First-principles data

Formula & System & Functional & Remark & Bulk-to-segregation-site energy difference for the solute, substitutional in bulk Al$_{3}$Sc as reference (negative = exothermic segregation) [eV] \\
\hline
Ru substituting for Sc at the Σ5 (310)[001] symmetric tilt grain boundary in L12 Al3Sc & substituting on the most open Sc site, one solute atom per 1.06 nm² & r2SCAN meta-GGA & not checked against measurements & -0.08 \\